Calculated properties

orthorhombic intermetallic Sc11Ag4In9 in Cmmm / r2SCAN / average atomic basin volume of scandium from Bader analysis: 13.0 Å^3 / average atomic basin volume of silver from Bader analysis: 25.7 Å^3 / average atomic basin volume of indium from Bader analysis: 30.2 Å^3
Nb2Se2S in P21/m / r2SCAN / average atomic basin volume of niobium from Bader analysis: 14.0 Å^3 / average atomic basin volume of selenium from Bader analysis: 24.9 Å^3 / average atomic basin volume of sulfur from Bader analysis: 21.7 Å^3
Zr8Ga2C3N3 in P-3m1 / r2SCAN / average atomic basin volume of zirconium from Bader analysis: 12.8 Å^3 / average atomic basin volume of gallium from Bader analysis: 24.6 Å^3 / average atomic basin volume of carbon from Bader analysis: 14.4 Å^3 / average atomic basin volume of nitrogen from Bader analysis: 12.8 Å^3
La2Mn3Cu9P7 in P-6 / r2SCAN / average atomic basin volume of lanthanum from Bader analysis: 19.7 Å^3 / average atomic basin volume of manganese from Bader analysis: 11.4 Å^3 / average atomic basin volume of copper from Bader analysis: 12.0 Å^3 / average atomic basin volume of phosphorus from Bader analysis: 18.5 Å^3
cubic Ru1 Se1 Te1 in P2_13 / r2SCAN / average atomic basin volume of ruthenium from Bader analysis: 16.7 Å^3 / average atomic basin volume of tellurium from Bader analysis: 22.8 Å^3 / average atomic basin volume of selenium from Bader analysis: 20.5 Å^3
monoclinic Tl2PbHfTe4 (thallium lead hafnium telluride) in C2/c / r2SCAN+rVV10 / average atomic basin volume of thallium from Bader analysis: 31.7 Å^3 / average atomic basin volume of lead from Bader analysis: 27.1 Å^3 / average atomic basin volume of hafnium from Bader analysis: 15.5 Å^3 / average atomic basin volume of tellurium from Bader analysis: 39.9 Å^3
orthorhombic intermetallic Nb3Ru5 in Cmmm / r2SCAN / average atomic basin volume of niobium from Bader analysis: 12.5 Å^3 / average atomic basin volume of ruthenium from Bader analysis: 16.8 Å^3
rhombohedral CaCd2NpO6 (calcium cadmium neptunium oxide) in R3 / r2SCAN+U / average atomic basin volume of calcium from Bader analysis: 11.6 Å^3 / average atomic basin volume of cadmium from Bader analysis: 15.4 Å^3 / average atomic basin volume of neptunium from Bader analysis: 14.0 Å^3 / average atomic basin volume of oxygen from Bader analysis: 14.2 Å^3